Calculated properties

compound & space group & system & functional & remark & result \\
\hline
HfO2 & Pca21, No. 29 & H interstitial defect complexed with an Y substitutional on Hf, charge -1, spin 1/2, about C1 symmetry, nucleus: Y with 7 O at 2.19 to 2.36 Å and 1 H at 2.39 Å, part of the defect, 2.39 Å from the atom with the most spin & hybrid DFT (HSE06) & this charge is never the stable one; the electron may be partly the host's own & net spin on the atom (in its Voronoi cell) -0.004 electrons; net s spin on the atom (in its PAW sphere) -0.001 electrons; net p spin on the atom (in its PAW sphere) -0.004 electrons; net d spin on the atom (in its PAW sphere) -0.006 electrons; net f spin on the atom (in its PAW sphere) 0.001 electrons \\
4H-SiC & P63mc & P on Si's site next to vanadium (V, which isn't a vacancy) on Si's site, 4H polytype, charge +1, spin 1/2, on the quasi-cubic site of Si and the quasi-cubic site of Si, about C1 symmetry, nucleus: Si with 4 C at 1.87 to 1.89 Å, 3.15 Å from the atom with the most spin & PBEsol on HSE06 geometries & - & net spin on the atom (in its Voronoi cell) 0.012 electrons \\
ordered Hf0.5Zr0.5O2 & Pc, No. 7 & O vacancy complexed with a Mg substitutional on Hf, polar orthorhombic phase, Hf and Zr in alternate (001) planes, charge +1, spin 1/2, on the O site with 2 Hf and 1 Zr at a mean 2.11 Å, about C1 symmetry, nucleus: Hf with 7 O at 2.03 to 2.28 Å, 3.16 Å from the atom with the most spin & DD-PBE0 on HSE06 geometries & this charge is never the stable one & net spin on the atom (in its Voronoi cell) -0.004 electrons \\
diamond-cubic Ge & Fd-3m, No. 227 & vanadium on a lattice site, at the measured lattice, charge -1, spin 1, about Td symmetry, nucleus: Ge with 4 Ge at 2.44 to 2.45 Å, 4.02 Å from the atom with the most spin, mean of 12 alike & r2SCAN on HSE06 geometries & - & net spin on the atom (in its Voronoi cell) 0.002 electrons \\
zircon-type ZrSiO4 & - & Zr vacancy complexed with a F substitutional on O, charge 0, spin 1/2, about C1 symmetry, nucleus: Si with 4 O at 1.60 to 1.69 Å, 1.69 Å from the atom with the most spin & PBEsol on HSE06 geometries & this charge is never the stable one & net spin on the atom (in its Voronoi cell) -0.006 electrons \\
beta-Si3N4 & P63/m, No. 176 & Pd substitutional on Si, charge 0, spin 1, about C1 symmetry, nucleus: Pd with 4 N at 1.88 to 2.05 Å, part of the defect and with the most spin & DD-PBE0 on HSE06 geometries & the ground state is unsure & net spin on the atom (in its Voronoi cell) 0.829 electrons \\
monoclinic ZrO2 & P21/c & La on Zr's site next to a vacancy of O, charge -2, spin 1/2, on the O site with 3 Zr at a mean 2.09 Å, about C1 symmetry, nucleus: Zr with 7 O at 2.11 to 2.26 Å, 3.27 Å from the atom with the most spin & DD-PBE0 on HSE06 geometries & - & net spin on the atom (in its Voronoi cell) 0.150 electrons \\
hexagonal La2O3 & P-3m1, No. 164 & Y substitutional on La complexed with an Al substitutional on La, charge +1, spin 1/2, about C1 symmetry, nucleus: La with 7 O at 2.37 to 2.87 Å, 2.58 Å from the atom with the most spin & DD-PBE0 on HSE06 geometries & a lower, rearranged state exists & net spin on the atom (in its Voronoi cell) -0.005 electrons \\
Si-I & - & Te on a lattice site complexed with Au on a lattice site, charge 0, spin 1/2, about Cs symmetry, nucleus: Te with 3 Si at 2.56 to 2.57 Å and 1 Au at 2.75 Å, part of the defect, 2.75 Å from the atom with the most spin & r2SCAN on HSE06 geometries & - & net spin on the atom (in its Voronoi cell) 0.006 electrons \\
corundum (Al2O3) & - & Au substitutional on Al, charge +1, spin 1/2, about C1 symmetry, nucleus: Au with 6 O at 1.97 to 2.16 Å, part of the defect and with the most spin & hybrid DFT (HSE06) & - & net spin on the atom (in its Voronoi cell) 0.408 electrons; net s spin on the atom (in its PAW sphere) -0.007 electrons; net p spin on the atom (in its PAW sphere) -0.013 electrons; net d spin on the atom (in its PAW sphere) 0.413 electrons \\
ZB InP & - & Si substitutional on In complexed with an O substitutional on P, charge +1, spin 1/2, about Cs symmetry, nucleus: In with 4 P at 2.55 to 2.59 Å, 4.19 Å from the atom with the most spin, mean of 2 alike & DD-PBE0 on HSE06 geometries & this charge is never the stable one & net spin on the atom (in its Voronoi cell) 0.007 electrons \\